DFT results

At the HSE06 (relaxed in HSE06) level, one added water molecule (whole or as two hydroxyls) in amorphous In-Zn oxide (In:Zn = 1:1) (at a site beside a void where it rests at charge 0 as two hydroxyls, with O bonded to Zn at 1.99 Å, Zn at 2.12 Å, Zn at 2.47 Å, and O bonded to Zn at 2.02 Å, In at 2.22 Å, Zn at 2.36 Å) (remark: a learned potential made the glass; not checked against measurements, and a related check on crystals missed; one site in one model) shows an E(2 OH) − E(intact molecule) of -0.83 eV.